Computed values

N<sub>2</sub>H<sub>4</sub>* → 2 NH<sub>2</sub>* over iridium(111) bearing 1.2 (EtCp) per nm², 1.61 nm² surface supercell / RPBE//rev-vdW-DF2 (remark: the clean surface's cell may differ in width) / TS energy shift, covered minus clean surface, gas-referenced 0.34 eV
dissociation of adsorbed HCOOH into adsorbed HCO and OH on Ru(10-15) with 1.8 ethylbenzene (PhEt) molecules per nm² already adsorbed, 1.69 nm² cell, PhEt: ethylbenzene / r2SCAN+rVV10//rev-vdW-DF2 (remark: the same calculation in rev-vdW-DF2 missed its lab check on clean surfaces' barriers; the clean surface's cell may differ in width) / TS energy shift, covered minus clean surface, gas-referenced -0.08 eV
the reaction CH3OH* → CH3* + OH* on Rh(211) precovered with 1.7 acac per nm², 1.78 nm² cell, acac: acetylacetonate / RPBE//rev-vdW-DF2 (remark: the clean surface's cell may differ in width) / TS energy shift, covered minus clean surface, gas-referenced 0.03 eV
reaction MoO2(acac)2* + O* → MoO2(CH3C(O)CC(CH3)O)(acac)* + OH* on Mo(110) precovered with 9.1 O per nm², 1.75 nm² cell, acac: acetylacetonate / optB88-vdW//rev-vdW-DF2 (remark: the same calculation in rev-vdW-DF2 missed its lab check on clean surfaces' barriers; the clean surface's cell may differ in width) / TS energy shift, covered minus clean surface, gas-referenced 1.91 eV